Crystal & System & Functional & Remark & Result \\
\hline
cyclo[C(O)CCHCHCHCH] adsorbed on Ir(100) & - & optB88-vdW//rev-vdW-DF2 & the same calculation in rev-vdW-DF2 missed its lab check & ΔE_f (vs. H2O(g), CH4(g), H2(g)) 5.76 eV \\
V_Si near the interface of HfO2/SiO2 on Si0.5Ge0.5(001) strained to Si & 7.4 Å into the Si0.5Ge0.5 from interface 1, the upper (001) face of Si0.5Ge0.5 against SiO2, at a site bonded to 4 Si, Fermi level at the VBM of Si0.5Ge0.5, against Si & r2SCAN & one site in one model; a nearby site is lower; a lower state of another sort isn't counted; not converged with the cell's size; not checked against measurements & defect formation energy in charge state -1 3.57 eV \\
carbon interstitial (C_i) in the vicinity of the SiO2–4H-SiC(1-100) interface & 0.9 Å into the 4H-SiC from interface 1, bonded to 3 C at charge +2, bonded to 3 C + 1 Si at charge -2, Fermi level at the VBM of 4H-SiC, against graphite & HISS & one site in one model; includes a wider rearrangement of the stack; not checked against measurements & defect formation energy in charge state +2 0.93 eV \\
N(CH3)2 on the Ni/Si-terminated NiSi(010) surface (b < a < c setting) & - & RPBE//rev-vdW-DF2 & the same calculation in rev-vdW-DF2 missed its lab check & ΔE_f (vs. CH4(g), NH3(g), H2(g)) 1.96 eV \\
interstitial O2 in an amorphous In–Ga–Zn oxide with atomic ratio In:Ga:Zn = 2:1:2 & averaged over sites bordering voids, Fermi level at the bottom of the conduction band, O2 gas as reference & HSE06 & a learned potential made the glass; not checked against measurements, and a related check on crystals missed; without dispersion & formation energy in charge state -2 0.24 eV \\
O interstitial near where Al2SiO5 meets the (0001) face of GaN & 1.3 Å into the GaN from interface 2, the N face, (000-1), of GaN against Al2SiO5, bonded to 4 Ga at charge +2, bonded to 3 Ga at charge -2, Fermi level at the VBM of GaN, against O2 molecules & r2SCAN & one site in one model; includes a wider rearrangement of the stack; not checked against measurements & defect formation energy in charge state -1 2.69 eV; defect formation energy in charge state -2 4.57 eV \\
near-interfacial N_i defect in a SiO2/Si3N4 stack & z = 1.2 Å into a-SiO2 (z = 0 at interface 1), nearest bonded atoms 1 N at q = +3 and 3 Si at q = -3, ε_F = ε_VBM of a-Si3N4, μ set by molecular N2 & HSE06 & one site in one model; its rebonding leaves an atom further out short of a bond; not converged with the cell's size; not checked against measurements & defect formation energy in charge state +3 2.83 eV; defect formation energy in charge state +2 1.89 eV \\
O vacancy in amorphous In–Sn–O with a cation ratio In:Sn of 9:1 & site-averaged, E_F at the CBM, relative to ½O2 & DD-PBE0 & a learned potential made the glass; not checked against measurements & formation energy in charge state +2 2.17 eV \\